- polar orthorhombic (Pca21) Hf0.5Zr0.5O2 with Ti on 12.5% of the cation sites, (111) film at +2% biaxial strain, one quasi-random Hf14Zr14Ti4O64 cell, lowest unconstrained path found for polarization reversal in 32 formula units: r2SCAN meta-GGA (remark: not checked against measurements) energy barrier for polarization reversal 21.9 meV per formula unit
- a single Mg adatom on bare InP(110): transition-state theory on PBEsol with r²SCAN+rVV10's prefactor (remark: the same calculation in r2SCAN+rVV10 missed its lab check on barriers; the adatom is metastable, as it's lower once it enters or rearranges the surface; the prefactor is assumed, and may be tenfold off) rate constant k$_{hop}$(25 °C) per path, easiest direction 7.0 s⁻¹, rate constant k$_{hop}$(100 °C) per path, easiest direction 1800 s⁻¹, rate constant k$_{hop}$(250 °C) per path, easiest direction 1e+06 s⁻¹, rate constant k$_{hop}$(400 °C) per path, easiest direction 3.3e+07 s⁻¹
- otherwise clean Ge(001)-2×1, reaction Br* + H* → HBr(g) (recombinative desorption) at the two atoms of one dimer (Ge-Br and Sn-H), 2.56 nm² cell: RPBE//r²SCAN+rVV10 (remark: r2SCAN+rVV10 missed its lab check on barriers) activation energy barrier (E$_{a}$) 1.19 eV, ΔE‡_rev (adsorbed products) 0.10 eV, overall energy barrier including desorption (largest rise from any state to a later one) 1.19 eV
- hexagonal La$_{2}$O$_{3}$, nitrogen–zirconium complex (NO–ZrLa), charge +3, spin 1/2, on the O site with 4 La at a mean 2.39 Å, about C1 symmetry, nucleus: Zr with 5 O at 2.08 to 2.17 Å and 1 N at 2.25 Å, part of the defect, 2.25 Å from the atom with the most spin: HSE06 hybrid DFT (remark: the isotropic part is numerically unsure by about 3 MHz; the isotropic part lacks core polarization) smallest-magnitude principal value of the ⁹¹Zr hyperfine tensor 0.77 MHz, ⁹¹Zr principal hyperfine coupling constant of intermediate magnitude 5.38 MHz, A(⁹¹Zr) principal value (largest in magnitude) 6.46 MHz
- interstitial O near the interface of Al2O3 on cation-terminated In0.5Ga0.5As(001), 3.0 Å into the In0.5Ga0.5As from interface 2, the lower cation-terminated (001) face of In0.5Ga0.5As against Al2O3, bonded to 1 As + 1 Ga at charge 0, bonded to 2 Al + 1 Ga at charge -2: HSE06 hybrid DFT (remark: one site in one model; one charge is only metastable; its depth differs with its charge; this method missed its lab check) energy of the 0/-2 transition level relative to the valence-band edge of In$_{0.5}$Ga$_{0.5}$As 0.91 eV, E$_{CBM}$(In$_{0.5}$Ga$_{0.5}$As) − ε(0/-2) -0.39 eV, ε(0/-2) − E$_{VBM}$, a-Al$_{2}$O$_{3}$ 2.82 eV, trap level (0/-2) below E$_{C}$ of a-Al$_{2}$O$_{3}$ 2.62 eV
- hydroxylated ($\bar{1}$11) face of monoclinic-phase HfO$_{2}$ with singly coordinated OH at 2.3 nm⁻² and bridging OH at 2.3 nm⁻², band of the antisymmetric Hf-O stretch of O bonded to three Hf and W (mixed with the Hf-F stretch of F bonded to Hf and W; one mode per cell) at the reacting site after the step O-H* + WF6 → O-WF5* + HF, in-plane cell area of 1.3 nm²: GGA-PBEsol (remark: such values missed their lab check in r2SCAN+rVV10; other bonds also changed, which the equation doesn't show; the product may have lower forms) harmonic vibrational wavenumber ν̃ 554 cm⁻¹
- a-In-Ga-O (cation ratio In:Ga = 1:5), Ga atom (neighbours O at 1.87, 1.89 and 1.94 Å; nearest metal Ga at 3.00 Å; 1.69 Å from the defect) with the most spin in its sphere at an O vacancy with one H 2.1 Å away (charge 0; as H on metal; the missing O was bonded to 3 Ga; the metals nearest to the vacant site are Ga at 1.7 Å, Ga at 2.2 Å, Ga at 2.4 Å, Ga at 3.2 Å and Ga at 3.4 Å): r2SCAN meta-GGA (remark: not checked against measurements; a learned potential made the glass; this method's Ga and In couplings were 30 to 70% too small in two measured radicals; the isotropic part lacks core polarization; this form is never the stable one in HSE06) ⁶⁹Ga isotropic hyperfine coupling constant 3895 MHz, smallest-magnitude principal value of the ⁶⁹Ga hyperfine tensor 3814 MHz, intermediate-magnitude ⁶⁹Ga A-tensor principal component 3815 MHz, ⁶⁹Ga hyperfine tensor eigenvalue of greatest magnitude 4057 MHz
- c-In$_{2}$O$_{3}$, cadmium substituting for indium (CdIn), charge +1, spin 1, on the In site with 6 O at a mean 2.19 Å, about C2 symmetry, nucleus: Cd with 6 O at 2.15 to 2.36 Å, part of the defect, 2.34 Å from the atom with the most spin: r²SCAN on HSE06 geometries (remark: a lower, rearranged state exists; the isotropic part lacks core polarization) A$_{iso}$(¹¹¹Cd) 318 MHz, ¹¹¹Cd dipolar hyperfine constant A$_{dip}$ (A∥ = A$_{iso}$ + 2A_dip) 9.08 MHz
- the reaction SiH2I2* → SiHI2* + H* on Si-terminated IrSi(011) (axes b < a < c) precovered with 4.4 PF3 per nm², 1.57 nm² cell: r²SCAN+rVV10//rev-vdW-DF2 (remark: the same calculation in rev-vdW-DF2 missed its lab check on clean surfaces' barriers; the barrier may be too low, as DFT didn't follow the whole path) activation energy from the adsorbed reactant 1.39 eV, transition-state energy referenced to the vapor-phase reactant 0.97 eV
- clean (110)-oriented In$_{0.5}$Ga$_{0.5}$As surface, surface As atom (bonded to 2 Ga and In, and to O of the adsorbate; 0.5 Å below the adsorbate-free surface's top heavy atom) beside reacted H2O2 (split into OH (on As) and OH (on Ga)), surface coverage 0.69 nm⁻²: PBEsol ΔSCF on r²SCAN+rVV10 geometries (remark: its lab check passed, but had no case like this; the alloy is an ordered stand-in; its calibration, in a metal, may not carry over; other products may be lower) As 3d5/2 BE (vs. E$_{vac}$ of the adsorbate-free surface, one-point calibration to experiment) 46.65 eV
- O vacancy with added 2 H near the interface of SiO2 on the polar faces of 4H-SiC, 2.6 Å into the amorphous SiO$_{2}$ from interface 1, the Si face (0001) of 4H-SiC against SiO$_{2}$: HSE06 hybrid DFT (remark: one site in one model; its rebonding leaves an atom further out short of a bond; this method missed its lab check) one third of the trace of the 29Si hyperfine tensor A, atom with the most spin, charge state +1 -586.6 MHz
- aqueous conversion of [TaO(C2H3O2)2(OH)2(H2O)]⁻ (octahedral, singlet, ligand bound by 2 carboxyl O) to [Ta(C2H3O2)2(OH)4]⁻ (octahedral, singlet, ligand bound by 2 carboxyl O), balanced by liquid water; ligand, in any protonation state: acetate: ωB97M-V/SMD//B3LYP-D4 with 12 explicit outer waters and a learned potential's vibrations (remark: not checked against measurements; unsure by about 10 kJ/mol) standard Gibbs free energy change at 25 °C 3.0 kJ/mol
- the gas-phase abstraction Rh(cod)Cp + F → Rh(cyclo[CH2CH2CHCHCH2CHCHCH])Cp + HF, cod: 1,5-cyclooctadiene: ωB97M-V//ωB97X-D3(BJ) (remark: this method missed its lab check on transition metals' reaction enthalpies) ΔH$_{rxn}$ at 298 K -189.5 kJ/mol, Gibbs free energy of reaction at 100 °C and 1 bar -199.2 kJ/mol, Gibbs free energy of reaction at 200 °C and 1 bar -202.1 kJ/mol, Gibbs free energy of reaction at 300 °C and 1 bar -205.1 kJ/mol, Gibbs free energy of reaction at 400 °C and 1 bar -208.1 kJ/mol
- gaseous Tb(diglyme)(hfac)3, from the crystal with space group Pna21, 4 formula units per primitive cell: rev-vdW-DF2 dipole moment μ 8.42 D, d$_{avg}$(Tb–O) 2.418 angstrom
- adsorbate-free Si(111) 2×2 reconstruction with adatoms and rest atoms, etch step SOCl2(g) → Cl (on 1 Si) + SOCl (on 1 Si) (SOCl2 breaking its S-Cl bond), surface area of 1.54 nm² per cell: r²SCAN+rVV10 (remark: not checked against measurements; no saddle was found; the barrier from the intact adsorbed state is unknown) activation energy from the initial state 0.00 eV
- cubic GaN (110) slab model (rock salt, Fm-3m, 10 cation layers, no substrate), 2 by 2 cell, each surface having taken up 5 H$_{2}$O for every 50 Å²: r²SCAN+rVV10 (remark: not checked against measurements) distance between cation planes 1 and 2, counting inward from the surface (average of top and bottom faces) 1.958 angstrom, distance between cation planes 2 and 3, counting inward from the surface (average of top and bottom faces) 1.538 angstrom, distance between cation planes 3 and 4, counting inward from the surface (average of top and bottom faces) 1.478 angstrom, distance between cation planes 4 and 5, counting inward from the surface (average of top and bottom faces) 1.496 angstrom, distance between cation planes 5 and 6, counting inward from the surface (average of top and bottom faces) 1.484 angstrom